Formula	Case	Theory	Net spin on all the Cu atoms [electrons]	Net spin on all the O atoms [electrons]	Net spin on all the Ti atoms [electrons]
anatase (titanium dioxide)	Cu_Ti center, charge -1, spin 1, about D2d symmetry	HSE06 hybrid DFT	1.10	0.86	0.04